Compound; Symmetry; Theory; Remark; ΔEf [eV/atom]
SnSSe; C2/m; LDA; doubtful: it includes the strain energy of another functional's geometry; -0.4
Cd2 Hg2 S3 Se1; P3m1, no. 156; LDA; -; -0.5
Ca2RuSnO6; P4/mmm; SevenNet-l3i5 (machine-learned potential); -; -1.8
O4 Si1 Sn1; P-3m1, no. 164; LAK; -; -2.1